Simulation summary

We ran transition-state theory on rev-vdW-DF2//r²SCAN+rVV10 on the reaction [CH3O3S]* + HfCp(NMe2)3 → NMe2* + [CH3O3S]Hf(C5H5)(NMe2)2 (HfCp(NMe2)3 = (cyclopentadienyl)tris(dimethylamido)hafnium) at a full inhibitor layer of methanesulfonic acid (bound by MeSO3H + OH* → CH3SO3* + H2O; 3.4 per nm²) on amorphous SiO2 with 4.1 OH per nm² (1.45 nm² cell, gas at 10 Pa) (remark: not checked against measurements; an unconfirmed saddle; one patch of a glass that a learned potential made; the slab has a lower form; with estimated vibrations) and found that its log10 of the net rate per site in s⁻¹, ignoring competing reactions (150 °C) is -16.4, its log10 of the net rate per site in s⁻¹, ignoring competing reactions (250 °C) is -14.3 and its log10 of the net rate per site in s⁻¹, ignoring competing reactions (350 °C) is -12.8.
We ran r2SCAN meta-GGA on an O atom (neighbours Zn at 1.92 Å (which has 3 O), In at 2.14 Å (5 O), Zn at 2.25 Å (4 O), In at 2.37 Å (3 O); 2.11 Å from the defect) at an O vacancy holding one H (charge -1; as H on metal; the missing O was bonded to 1 In, 1 Ga and 1 Zn; nearest metals Zn at 1.6 Å, Ga at 2.1 Å, In at 2.7 Å, In at 3.6 Å and In at 3.7 Å) in low-density amorphous structure of InGaZnO4 at 5.24 grams per cubic centimetre (remark: not checked against measurements; a learned potential made the glass; metals trap two of the electrons, and in HSE06 such forms are almost never as stable as charge +1; includes a lasting rearrangement of the glass; without the cell's charged background, about 0.2 eV higher per unit of positive charge; with the core hole its sign may differ) and found that its initial-state O 1s binding-energy shift (relative to its element's mean in the defect-free film) is 0.40 eV and its initial-state O 1s binding-energy shift (relative to the same atom without the defect) is 0.68 eV.